First-principles data

At the GGA-PBEsol level, KTe3 (space group C2/m) shows an atomic volume of 39.3 Å3/atom.
At the mBEEF level, SrSiTaVO8 (space group P3) shows an atomic volume of 14.2 Å3/atom.
According to r²SCAN+D3(BJ), PF3 (space group P63) (at p = 3 GPa) has an atomic volume of 13.4 Å3/atom.
According to r²SCAN, Co4Mg2SrSi4 (space group I-42m) (at p = 5 GPa) has an atomic volume of 14.8 Å3/atom.
At the MACE-MPA-0 (machine-learned potential) level, Mo2Sr2NO5 (space group P4/mmm) shows an atomic volume of 13.4 Å3/atom.
According to HSE, CrCa2P3 (space group P-1) (under biaxial strain of -3% in the (001) plane) has an atomic volume of 19.5 Å3/atom.
At the GGA-PBEsol level, HgGeSe (space group P21/m) shows an atomic volume of 23.7 Å3/atom.
At the SevenNet-l3i5 (machine-learned potential) level, Mg6SiGe3 (space group Imma) shows an atomic volume of 20.0 Å3/atom.
At the r²SCAN+D3(BJ) level, V2CAs2 (space group R-3m) (under biaxial strain of -0.75% in the (0001) plane) shows an atomic volume of 14.4 Å3/atom.
At the GGA-PBEsol level, Eu2STe (space group P4/mmm) (uniaxial [100] strain of +1%) shows an atomic volume of 28.3 Å3/atom.
At the GGA-PBEsol level, Pd8SbP2 (space group C2/m) (under biaxial strain of +1.5% in the (100) plane) shows an atomic volume of 15.2 Å3/atom.
According to r²SCAN, In5N2P2Sb (space group R3m) has an atomic volume of 23.0 Å3/atom.
According to HISS, CoAl7MoNb2 (space group Cm) has an atomic volume of 14.9 Å3/atom.
At the PET-OMat-S (machine-learned potential) level, MoHf4Si3C8 (space group P3m1) shows an atomic volume of 13.6 Å3/atom.
At the BLYP level, Ti2PbBaO6 (space group Amm2) shows an atomic volume of 14.0 Å3/atom.
According to PET-MAD-S 1.6 (machine-learned potential), Bi3NiCo2La9 (space group P-3m1) (uniaxial [1-100] strain of +1.2%) has an atomic volume of 30.4 Å3/atom.
According to GGA-PBEsol, Na2AlH5 (space group P4/mmm) has an atomic volume of 12.0 Å3/atom.
At the r²SCAN level, ScY2BN4 (space group Pmmm) shows an atomic volume of 12.3 Å3/atom.
At the PET-MAD-S 1.6 (machine-learned potential) level, MoLiPO (space group Pmma) shows an atomic volume of 14.2 Å3/atom.
According to GGA-PBEsol, V2Pt3Zn (space group P4/mmm) has an atomic volume of 13.9 Å3/atom.
At the GGA-PBEsol level, Mg2GeS4 (space group P-3m1) shows an atomic volume of 20.2 Å3/atom.
According to r²SCAN, Ga2V (space group P6222) has an atomic volume of 14.8 Å3/atom.
According to SCAN, Mg3PN3 (space group P63/mmc) (at p = 4.5 GPa) has an atomic volume of 12.4 Å3/atom.
At the r²SCAN+rVV10 level, Sn2As2Se5 (space group P-3m1) (ordered P-3m1 structure with 29% unlike-atom pairs) shows an atomic volume of 24.6 Å3/atom.
At the PET-OMAD-S (machine-learned potential) level, Pd2CuSn (space group P4/mmm) shows an atomic volume of 15.0 Å3/atom.
According to SevenNet-0 (machine-learned potential), Nb2Zr2Ge3 (space group C2/m) has an atomic volume of 18.5 Å3/atom.
At the GGA-PBEsol level, Tl2WOF5 (space group I4mm) shows an atomic volume of 18.1 Å3/atom.
According to PET-OMat-S (machine-learned potential), Zr3Cr2C2N3 (space group I4mm) has an atomic volume of 11.4 Å3/atom.
According to r²SCAN, LiNaPb2Cl6 (space group R3) (R3 order with 100% unlike pairs) has an atomic volume of 26.4 Å3/atom.
At the GGA-PBEsol level, MgSO (space group Imm2) shows an atomic volume of 14.4 Å3/atom.
At the GGA-PBEsol level, Zr3Ti3Sn2Ga (space group P-62m) shows an atomic volume of 19.6 Å3/atom.
At the HSE level, TaLi7O6 (space group R3) (under biaxial strain of +1% in the (10-10) plane) shows an atomic volume of 9.3 Å3/atom.